Simulation summary

We ran r²SCAN+rVV10 on the band of the O-H stretch of weakly hydrogen-bonded OH bonded to Si (the 3rd highest in wavenumber of 3 such; one mode per cell) at the reacting site after the step O-H* + HfI4 → O-HfI3* + HI on hydroxylated α-cristobalite SiO2(101) (single silanols, 4.9 OH/nm²) (lateral cell size 1.6 nm²) (remark: the product may have lower forms) and found that its average bond length for the stretching mode is 0.969 Å, its Cartesian interatomic force constant along the bond is 44.8 eV/Å² and its dHB(H···I) is 2.60 Å.